an O vacancy near the interface of amorphous SiO2 on amorphous InGaZnO4 (3.0 Å into the amorphous SiO2 from interface 2, at a site bonded to 2 Si) was studied in HSE06 (remark: one site in one model; one charge is only metastable; not converged with the cell's size; this method missed its lab check; includes rebonding), where its mass-weighted displacement ΔQ between the charge states (+2/0) equals 21.0 amu^½ Å.
the process CHF₂I(g) + e⁻ → CF₂I(g) + H⁺(g) + 2e⁻ was studied in ωB97M-V//ωB97X-D3(BJ), where its thermochemical threshold energy at 0 K equals 17.63 eV.
Within r²SCAN, an Au_Mo center in Mo₂N (I4₁/amd) (remark: not checked against measurements; the host's order may not be its lowest; the perfect host can distort, which makes this less sure; may not be converged with the cell's size) is found to have a solution energy (against bulk Au and bulk Mo) of 1.67 eV.
Within r2SCAN+rVV10, the reaction AsH3(g) → AsH2* + H* (dissociative adsorption) at neighbouring atoms of two dimers in one row (bare Si and bare Si) on clean Si(001)-2×1 (2.36 nm² cell) is found to have a As-Si distance at the transition state (a bond that the reaction forms) of 2.38 Å, a H-Si distance at the transition state (a bond that the reaction forms) of 1.98 Å, a As-H distance at the transition state (a bond that the reaction breaks) of 1.71 Å and a lower bound on the transition state's imaginary frequency of 707 cm-1.
molecular O₂ at an interstitial site in a-In-Zn-O (In:Zn atomic ratio 1:3) (charge -1, as a superoxide ion, with O bonded to Zn at 2.15 Å, Zn at 2.31 Å, and O bonded to Zn at 2.06 Å, Zn at 2.21 Å) was studied in r²SCAN (remark: a learned potential made the glass), where its O-O bond length equals 1.346 Å, its highest harmonic wavenumber of the defect's atoms, with the host held equals 1072 cm-1 and its mean Bader charge of that O equals -0.42 e.
Within rev-vdW-DF2, CHCCCH₂CHCO(ads) → CHCCCH₂CHC(ads) + O(ads) on the Rh(211) surface is found to have a C-O distance in the transition state (breaking bond) of 1.90 Å, a magnitude of the transition state's imaginary frequency (rigid slab) of 443 cm-1, a net Bader charge on the adsorbate in the transition state of -1.22 e and a zero-point correction to the forward barrier of -0.01 eV.
Within r2SCAN+rVV10, the reaction Si-CH3 + NH3 → Si-NH2 + CH4 of one molecule with one Si-CH3 bond in non-crystalline SiC hydrogenated to 42 at.% H (cell formula Si₄₀C₄₄H₆₀) (at one 1.86 Å bond picked for a low product, with the attacked Si bonded to 4 C, and the leaving C to 3 H and 1 Si at angles of 107°, 113° and 114° to the bond) (remark: the glass is a bond-switching model) is found to have a zero-point correction to the energy of the molecule beside the bond before it reacts (relative to the free gas and the empty glass) of 0.12 eV, a zero-point correction to the transition-state energy (relative to the free gas and the empty glass) of 0.04 eV and a zero-point correction to the reaction energy (from the free gas and the empty glass, with the by-product removed to the gas) of -0.01 eV.
Within r2SCAN with semicore states, an In atom (bonded to 6 O at 2.11 to 2.29 Å) in amorphous 4:1:1 indium-gallium-zinc oxide (defect-free, melt-quenched sample 2) (remark: such values missed their lab check, which had only other elements; a learned potential made the glass) is found to have a quadrupole coupling C_Q of ¹¹⁵In of -126 MHz.